1. Al₂GeSe (No. 122), -0.8% biaxial strain parallel to (001): hybrid DFT (HSE06) effective mass of electrons 0.33 m0
2. CS₁₄ (No. 166): HSE06+D3 effective mass of electrons 0.67 m0
3. tin oxide SnO (No. 31), -1.5% (100) biaxial strain, out-of-plane dimension fixed: HSE06+D3(BJ) effective mass of electrons 0.28 m0
4. Ag₂Sc₂Te₃Se (No. 7): DFT (PBEsol) effective mass of electrons 1.07 m0
5. CsHSe (No. 11): DFT (PBEsol) effective mass of electrons 0.34 m0
6. sodium ytterbium selenide NaYbSe₂ (No. 194): hybrid DFT (HSE06) effective mass of electrons 0.50 m0
7. V2OH2F2 (C2/c): hybrid DFT (HSE06) (remark: doubtful) effective mass of electrons 2.83 m0
8. C₆H₂Br₂N₂O (No. 19), under an applied pressure of 4 GPa: BLYP+D3(BJ) effective mass of electrons 3.56 m0